* amorphous InGaZnO4 (cooled at 270 K/ps), Zn atom (neighbours O at 1.89, 1.94 and 2.07 Å; H at 1.71 Å; nearest metal Ga at 2.66 Å; 1.71 Å from the defect) at interstitial H (charge -1; as H on metal; nearest metals Zn at 1.7 Å, In at 1.8 Å, Zn at 2.9 Å, Ga at 3.2 Å and In at 3.4 Å): LAK on r²SCAN geometries (remark: such values missed their lab check; a learned potential made the glass; usually not the lowest form at this charge; includes a lasting rearrangement of the glass) ⁶⁷Zn NQCC (C_Q) -22.3 MHz, η (EFG) 0.39